Computed values

A C atom (in C2H6Al; bonded to 3 H and Al) of the adsorbed product of the step AlHMe2 → AlMe2* + H* on adsorbate-free Ir(111) (coverage 0.98 per nm²) was studied in r2SCAN ΔSCF on r2SCAN+rVV10 geometries (remark: not checked against measurements; the product may have lower forms), where its core-level C 1s binding-energy shift (relative to C bonded to 3 H and Al in gaseous AlHMe2, after adding the adsorbate-free surface's work function) equals -0.86 eV, its initial-state part of the C 1s shift (relative to C bonded to 3 H and Al in gaseous AlHMe2, after adding the adsorbate-free surface's work function) equals 1.08 eV and its final-state (screening) part of the C 1s shift (relative to C bonded to 3 H and Al in gaseous AlHMe2, after adding the adsorbate-free surface's work function) equals -1.94 eV.